First-principles data

Calculations on PbSi2Ge3 (Cm) with MACE-MPA-0 (machine-learned potential) yield an E_f of 0.17 eV atom⁻¹.
Calculations on RuCo2NiSi8 (R3m) with GGA-PBEsol (remark: doubtful: it includes the strain energy of another functional's geometry) yield an E_f of -0.48 eV atom⁻¹.
Calculations on LuCrB4 (Pbam) with GGA-PBE yield an E_f of -0.71 eV atom⁻¹.
With SevenNet-l3i5 (machine-learned potential), we obtain for ScInAl2N4 (Imma) (Imma configuration, 46% heteroatomic pairs) an E_f of -0.92 eV atom⁻¹.
Calculations on La3ScO6 (Amm2) with MACE-MPA-0 (machine-learned potential) yield an E_f of -3.60 eV atom⁻¹.
Calculations on TiSiGe (Pnma) with GGA-PBE yield an E_f of -0.31 eV atom⁻¹.
Calculations on MoMnZnAl9 (P-6m2) with MACE-MPA-0 (machine-learned potential) yield an E_f of -0.02 eV atom⁻¹.
Calculations on Os2MgZn4Ga (R-3m) with PET-OMAD-S (machine-learned potential) yield an E_f of 0.22 eV atom⁻¹.
With revTPSS, we obtain for Sn5SiC6 (P31m) (remark: doubtful: it includes the strain energy of another functional's geometry) an E_f of 0.53 eV atom⁻¹.
With GGA-PBE, we obtain for rutile tin(IV) oxide (P4_2/mnm) an E_f of -1.44 eV atom⁻¹. Measurements on SnO2 (P42/mnm) find a formation enthalpy of -577.6 kJ/mol (tetragonal, 298.15 K).
Calculations on Pb4SSeTe2 (P2/m) with GGA-PBE yield an E_f of -0.47 eV atom⁻¹.
With GGA-PBE, we obtain for Hg2ZnS2Se (P3m1) (remark: doubtful) an E_f of -0.31 eV atom⁻¹.
With AM05, we obtain for In3P2Sb (P3m1) an E_f of -0.13 eV atom⁻¹.
With PET-OMat-S (machine-learned potential), we obtain for CaVAsBr (Pmm2) an E_f of -0.62 eV atom⁻¹.
Calculations on Pt2GaSb (Pmn21) with TPSS (remark: doubtful: it includes the strain energy of another functional's geometry) yield an E_f of -0.49 eV atom⁻¹.
Calculations on Ca2SiO4 (calcium orthosilicate) (P6_3mc) with DFT-LDA (remark: doubtful: it includes the strain energy of another functional's geometry) yield an E_f of -3.21 eV atom⁻¹. When Ca2SiO4 (orthorhombic) is measured, the formation enthalpy is -2318 kJ/mol.
With r2SCAN+D3(BJ), we obtain for AlBNP (P-6m2) an E_f of -0.55 eV atom⁻¹.
With PET-MAD-S 1.6 (machine-learned potential), we obtain for TiW (Pmmn) an E_f of 0.24 eV atom⁻¹.
With GGA-PBEsol, we obtain for NbCoB (P-62m) an E_f of -0.62 eV atom⁻¹.
Calculations on AlNbO4 (aluminum orthoniobate) (I-4m2) with SevenNet-l3i5 (machine-learned potential) yield an E_f of -2.66 eV atom⁻¹.
With r²SCAN, we obtain for coesite (SiO2) (C2/c) (remark: doubtful: it includes the strain energy of another functional's geometry) an E_f of -3.04 eV atom⁻¹. Experimentally, it has a formation enthalpy of -905.59 kJ/mol (coesite, 298 K).
With WC, we obtain for Ni4HgGe (P-6m2) an E_f of -0.05 eV atom⁻¹.
With MACE-MPA-0 (machine-learned potential), we obtain for SnZnO2 (R3m) an E_f of -1.27 eV atom⁻¹.
Calculations on AlB7P8 (Imm2) with PBE+D3(BJ) yield an E_f of 0.18 eV atom⁻¹.
Calculations on Ga5AlAs6 (Cm) with PET-OMat-S (machine-learned potential) yield an E_f of -0.35 eV atom⁻¹.
With PET-OMat-S (machine-learned potential), we obtain for NiAg3 (Cmmm) an E_f of 0.17 eV atom⁻¹.
With GGA-PBE, we obtain for Ni5Au7AgSb3 (Amm2) (remark: doubtful: it includes the strain energy of another functional's geometry) an E_f of 0.17 eV atom⁻¹.
Calculations on La2AuZn (P4/mmm) with GGA-PBE yield an E_f of -0.56 eV atom⁻¹.
With PET-OMAD-S (machine-learned potential), we obtain for rock salt scandium monoarsenide (Fm-3m) an E_f of -1.42 eV atom⁻¹. In experiments on it, the formation enthalpy is -268 kJ/mol, or -1.39 eV/atom (298 K).
With MACE-MPA-0 (machine-learned potential), we obtain for Na6Te5O (P31m) an E_f of -0.83 eV atom⁻¹.
With DFT-LDA, we obtain for Sc2ZrHfO7 (Cmc2_1) (remark: doubtful: it includes the strain energy of another functional's geometry) an E_f of -3.65 eV atom⁻¹.
With DFT-LDA, we obtain for Pb2ZrTiO6 (lead zirconate titanate 50/50) (P4/mmm) an E_f of -2.73 eV atom⁻¹.